Computed values

[vdW-DF2] atomic Cl adsorbed on bare TiN(111), ending in Ti, coverage 1.08 per nm²: shortest bond from adsorbate Cl to surface Ti = 2.57 Å
[rev-vdW-DF2] AlCl3/C54-TiSi2(001) adsorption system with a bare substrate, coverage 0.64 per nm², intact (remark: the thin slab distorts; the surface is metastable, as it has a lower form; at best metastable, as a reacted form is lower in r2SCAN+rVV10; a bond of the surface opens): shortest bond from adsorbate Cl to surface Ti = 2.47 Å
[rev-vdW-DF2] SiCl2 on Si-terminated TiSi(210) (b < c < a setting): shortest bond from adsorbate Cl to surface Ti = 2.59 Å, shortest bond from adsorbate Si to surface Ti = 2.42 Å, shortest bond from adsorbate Si to surface Si = 2.75 Å, Cl-Si bond length within the adsorbate = 2.23 Å
[r2SCAN+rVV10] clean TiC(100) with adsorbed AlCl3, coverage 0.82 per nm², intact: shortest bond from adsorbate Cl to surface Ti = 2.65 Å, shortest bond from adsorbate Al to surface C = 2.00 Å, largest change in Al-Cl bond length on adsorption = 0.103 Å
[r2SCAN+rVV10] AlMeCl2 adsorbed on bare anatase TiO2(101), coverage 0.86 per nm², intact: shortest bond from adsorbate Cl to surface Ti = 2.65 Å, shortest bond from adsorbate Al to surface O = 1.79 Å, largest change in Al-Cl bond length on adsorption = 0.132 Å, largest change in Al-C bond length on adsorption = 0.007 Å, largest change in C-H bond length on adsorption = 0.004 Å
[rev-vdW-DF2] SiHCl2 adsorbed on Si/Ti-terminated Ti5Si3(0001) (remark: the program warned about an electronic state; some starts fell apart, so it may be short-lived): shortest bond from adsorbate Cl to surface Ti = 2.68 Å, shortest bond from adsorbate Si to surface Ti = 2.48 Å, Cl-Si bond length within the adsorbate = 2.15 Å, Si-H bond length within the adsorbate = 1.56 Å
[r2SCAN+rVV10] trimethylchlorosilane (TMCS) adsorbed on clean Ti(0001), coverage 0.84 per nm², intact (remark: the slab's magnetism is unchecked; the slab's magnetism is probably much exaggerated; at best metastable, as a reacted form is lower in r2SCAN+rVV10): shortest bond from adsorbate Cl to surface Ti = 2.72 Å, largest change in Si-Cl bond length on adsorption = 0.106 Å, largest change in Si-C bond length on adsorption = -0.011 Å